DFT results

Crystal, Method, W_sep [J/m2], Smallest cross-interface atomic separation [Å], Dipole-induced potential shift at the interface [eV]
"P63/mmc BN(0001) on P63/mmc WSe2(0001), fit 2", r2SCAN+rVV10, 0.355, 3.49, -0.176